{"formula": "Lu7TlGe4O20", "sg": "Pc", "xc": "r2SCAN", "G-modulus [GPa]": 48, "modulus of elasticity in tension [GPa]": 125}
{"formula": "Mg4CaSe4S", "sg": "I4/m", "xc": "r²SCAN+rVV10", "volume per atom [Å³ per atom]": 20.9}
{"formula": "Ca2GaAlO5", "sg": "Ima2", "xc": "HSE06", "calculated E_g [eV]": 4.48}
{"formula": "BaAg2TiTe4", "sg": "I-42m", "xc": "r²SCAN+rVV10", "magnetization M [μB per atom]": 0.00}
{"formula": "KEuF4 (potassium europium fluoride)", "sg": "Pnma", "xc": "r2SCAN", "G-modulus [GPa]": 32, "modulus of elasticity in tension [GPa]": 83}
{"formula": "BiScO2 (bismuth scandium oxide)", "sg": "R-3m", "xc": "r2SCAN", "E_f [eV atom⁻¹]": -2.54}
{"formula": "FeAl7(BAs4O16)(AsO4)5", "sg": "C2", "xc": "r²SCAN+U", "remark": "the magnetic order is undecided", "site magnetic moment (max.) [Bohr magnetons]": 3.82, "μ_0M_s [T]": 0.08, "ferromagnetic stabilization energy relative to the lowest competing magnetic order [meV per magnetic atom]": 0.0}
{"formula": "Ca2Th3Ge3 (calcium thorium germanide)", "sg": "P6_3/mcm", "xc": "PBEsol", "crystal density [g cm⁻³]": 7.92, "energy relative to the most stable decomposition products [meV per atom]": 130, "density of states at the Fermi energy [per eV per atom]": 0.85}
{"formula": "Cs4KAu3Cl2", "sg": "P4mm", "xc": "r²SCAN+rVV10", "G-modulus [GPa]": 12, "modulus of elasticity in tension [GPa]": 29}
{"formula": "SrV2F12", "sg": "C2/c", "xc": "r²SCAN+U+rVV10", "G-modulus [GPa]": 9, "modulus of elasticity in tension [GPa]": 22}
{"formula": "KMnS2 (potassium manganese sulfide)", "sg": "Pnma", "xc": "r²SCANh", "magnetization M [μB per atom]": 0.00}
{"formula": "RbLaO2 (rubidium lanthanum oxide)", "sg": "R-3m", "xc": "r2SCAN", "magnetization M [μB per atom]": 0.00}
{"formula": "Y6N5F", "sg": "C2/m", "xc": "r2SCAN", "magnetization M [μB per atom]": 0.00}
{"formula": "NaGaTe2 (sodium gallium telluride)", "sg": "I4/mcm", "xc": "the study of doping limits (r²SCAN+rVV10, against HSE06's band edges)", "p-type Fermi-level pinning energy above the valence-band maximum [eV]": -0.24, "n-type doping limit below the CBM [eV]": -0.18}
{"formula": "Be3TeSe2(116) surface", "sg": "I-4m2", "xc": "r²SCAN+rVV10", "ionization potential [eV]": 5.87}
{"formula": "Ti-Ir-Au compound Ti2IrAu2", "sg": "I4/mmm", "xc": "r2SCAN", "volume per atom [Å³ per atom]": 16.2}
{"formula": "YRu4Ge2 (yttrium ruthenium germanide)", "sg": "P4_2/mnm", "xc": "r2SCAN", "crystal density [g cm⁻³]": 9.46, "energy relative to the most stable decomposition products [meV per atom]": 57, "energy of cohesion [eV atom⁻¹]": 5.74, "density of states at the Fermi energy [per eV per atom]": 0.79}
{"formula": "Os6Y2Ca2KSi6", "sg": "I4/mmm", "xc": "r2SCAN", "crystal density [g cm⁻³]": 7.48, "energy of cohesion [eV atom⁻¹]": 5.91, "density of states at the Fermi energy [per eV per atom]": 0.478}
{"formula": "Sc5As3 (scandium arsenide)", "sg": "Pnma", "xc": "r2SCAN", "calculated E_g [eV]": 0.00}
{"formula": "Ba4P2S(211) surface", "sg": "I-42d", "xc": "r²SCAN+rVV10", "remark": "perhaps lowered by a distortion", "surface energy [J/m²]": 0.68}
{"formula": "CuHgAlTe3 (copper mercury aluminum telluride)", "sg": "C222", "xc": "r²SCAN+rVV10", "bulk modulus B [GPa]": 53}
{"formula": "CsRh3PtGe3", "sg": "Cmmm", "xc": "r2SCAN", "volume per atom [Å³ per atom]": 21.4}
{"formula": "2H-ScCuO2", "sg": "P6_3/mmc", "xc": "r2SCAN", "magnetization M [μB per atom]": 0.00}
{"formula": "Ag3ZnO4 (silver zinc oxide)", "sg": "R-3m", "case": "(0001) slab", "xc": "r²SCAN+rVV10", "remark": "a learned potential puts a cut that couldn't be used 0.27 J/m² lower", "semilocal ionisation potential IP = E_vac − E_V [eV]": 5.77, "EA (semi-local DFT) [eV]": 5.65}